First-principles data

O6 Ra2 Sn1 Yb1 in Fm-3m by r2SCAN → plasma energy 0.45 eV, RMS Fermi velocity 0.80 ×10⁵ m/s, ρλ 208 ×10⁻¹⁶ Ω m²